Calculated properties

## cyclo[C(C(CH$_3$)$_2$)CH(O)CHC(CH$_2$)CHCH]* + O* → cyclo[C(C(CH$_2$)(CH$_3$))CH(O)CHC(CH$_2$)CHCH]* + OH* on Ru(0001)
RPBE//rev-vdW-DF2 results
activation barrier from the separately adsorbed reactants: 1.11 eV

## reaction Mo((CH3)3CN)2(C2H5)Cl* + H* → Mo((CH3)3CN)2Cl* + C2H6* on Mo(110)
optB88-vdW//rev-vdW-DF2 results
remark: the same calculation in rev-vdW-DF2 missed its lab check; a bond is so stretched that an adsorbate may be little more than its pieces; the barrier may be far too high, as the path may not begin at the reactant's lowest pose
activation barrier from the separately adsorbed reactants: 1.16 eV

## H$_2$O* + I* -> HI* + OH* on Rh (111)
optB88-vdW//rev-vdW-DF2 results
remark: the same calculation in rev-vdW-DF2 missed its lab check
activation barrier from the separately adsorbed reactants: 1.94 eV